DFT results

At the DFT (PBEsol) level, Rh2Ni2Mg3In (space group Fmmm, No. 69) shows a density of states N(E) averaged over approximately EF ± 0.2 eV of 0.236 states/eV per atom.

At the hybrid DFT (HSE06) level, In5N2PSbAs (space group Cm, No. 8) shows a density of states N(E) averaged over approximately EF ± 0.2 eV of 0.048 states/eV per atom.

At the DFT-LDA level, Mo2Cr3Fe (space group R-3m, No. 166) shows a density of states N(E) averaged over approximately EF ± 0.2 eV of 1.423 states/eV per atom.

At the hybrid DFT (HSE06) level, zirconium monosulfide (space group P4/nmm, No. 129) shows a density of states N(E) averaged over approximately EF ± 0.2 eV of 0.558 states/eV per atom.

According to hybrid DFT (HSE06), La2Cu2SbP (space group P-6m2, No. 187) has a density of states N(E) averaged over approximately EF ± 0.2 eV of 0.641 states/eV per atom.

According to LDA (VWN), W2MoSi (space group P42/mmc, No. 131) has a density of states N(E) averaged over approximately EF ± 0.2 eV of 0.458 states/eV per atom.

At the vdW-DF2 level, RuTiAl (space group I4mm, No. 107) shows a density of states N(E) averaged over approximately EF ± 0.2 eV of 1.194 states/eV per atom, an average band velocity magnitude at EF of 1.738 10⁵ m/s, a near-EF spin polarization of -4.25 % and a maximum site-projected spin moment of 0.307 μ_B.

According to r²SCAN+SOC, L10 NiFe (space group P4/mmm, No. 123) (under uniaxial strain of +3% in the [100] direction) has a density of states N(E) averaged over approximately EF ± 0.2 eV of 0.678 states/eV per atom, a maximum site-projected spin moment of 2.949 μ_B and a max. abs. orbital moment on a single atom of 0.048 μ_B. When unstrained Fe0.5Ni0.5 (alloy, Fm-3m) is measured, the ordered moment is 2.6 μB (for Fe, neutron diffraction and magnetometry).